Computed values

With r2SCAN on a learned potential's paths, we obtain for vacancy-mediated molybdenum self-diffusion in orthorhombic dimolybdenum carbide (path: the easiest) a migration barrier of 2.39 eV.
Calculations on vacancy-mediated magnesium self-diffusion in Mg2Mn(PO4)2 (space group P21/c) (ion charge: 2, path: the easiest) with r2SCAN+U on a learned potential's paths yield a migration barrier of 2.03 eV.
With CCSD(T) embedded in RPA+, we obtain for migration of the Mg_Al–V_Al pair in aluminum nitride (4- charge state) (remark: The guest and the vacancy have formal charges of one sign, so they may repel, and be kept together only by the definition; this method missed its lab check) an activation energy for migration in the (0 0 1) plane of 2.36 eV.
With HSE06 hybrid DFT, we obtain for palladium hopping between interstitial positions in θ-alumina (space group C2/m) (neutral charge state) a migration barrier Em in the [0 1 0] direction of 0.27 eV.
With CCSD(T) embedded in RPA+, we obtain for vacancy-mediated nitrogen self-diffusion in gallium nitride (3+ charge state) (remark: not checked against measurements) an Em (second-shortest jump, 3.18 Å) of 2.56 eV.
Calculations on nickel hopping between interstitial positions in zinc telluride (1+ charge state, unpaired electrons: 1) with r2SCAN meta-GGA (remark: By the program's test, r2SCAN's top is a crossing of two electronic states, and not a smooth saddle) yield a three-dimensional migration energy of 0.17 eV.
Calculations on aluminum hopping between interstitial positions in fluorite-type calcium fluoride (3+ charge state) with RPA+ on HSE06's orbitals (remark: 2 of the search's elastic bands or relaxations gave no result, which could hide a lower path; r2SCAN's value in the smaller cell, where this and the later corrections are taken, differs from the larger cell's by 0.24 eV; this method missed its lab check) yield a three-dimensional diffusion barrier of 2.02 eV.
Calculations on migration of the Si_Hf–V_Hf pair in polar orthorhombic hafnium oxide (space group Pca21) (4- charge state) with r2SCAN meta-GGA yield a migration barrier Em in the [1 0 0] direction of 3.43 eV, a maximum E_saddle among steps that move the dopant of 2.68 eV, an activation barrier for migration along the (0 1 0) plane (upper bound) of 3.52 eV and a 3D migration energy Em (upper bound) of 4.38 eV.
With r2SCAN meta-GGA, we obtain for Sn migration by the interstitial mechanism in Si (diamond-cubic, charge 0) (remark: In r2SCAN a form with the displaced host atom further from the guest, or the host further rearranged, lies up to 0.1 eV below the lowest compact form) a three-dimensional diffusion barrier of 0.73 eV.
With RPA+ on r2SCAN's orbitals, we obtain for platinum hopping between interstitial positions in bixbyite indium oxide (2+ charge state) (remark: r2SCAN's barrier changed by +0.32 eV from the smaller supercell to the larger, so it may not be converged in the cell's size; this method missed its lab check) a three-dimensional diffusion barrier of 1.38 eV.
With HSE06 hybrid DFT, we obtain for Br migration by the interstitial mechanism in AlAs (zinc-blende, charge -1) (remark: not checked against measurements) a three-dimensional diffusion barrier of 0.74 eV.
With r2SCAN meta-GGA, we obtain for Mn migration by the interstitial mechanism in ZnS (space group F-43m) (zinc-blende, charge +2, unpaired electrons: 5) a three-dimensional migration energy of 0.82 eV.
With HSE06 hybrid DFT, we obtain for migration of the Ti_Ge–V_Ge pair in rutile germanium dioxide (space group P42/mnm) (4- charge state) a migration barrier Em in the [0 0 1] direction of 3.52 eV and a maximum E_saddle among steps that move the dopant of 3.54 eV.
Calculations on sulfur hopping between interstitial positions in zinc-blende boron arsenide (neutral charge state) with HSE06 hybrid DFT (remark: this method missed its lab check) yield a three-dimensional diffusion barrier of 1.17 eV.
Calculations on Ag migration by the interstitial mechanism in SrTiO3 (tetragonal, charge +2, unpaired electrons: 1) with r2SCAN meta-GGA (remark: this method missed its lab check) yield a three-dimensional diffusion barrier of 2.00 eV.
With HSE06 hybrid DFT, we obtain for lithium hopping between interstitial positions in ordered zinc-blende InGaAs2 (1+ charge state) an activation energy for migration in the (0 0 1) plane of 0.52 eV.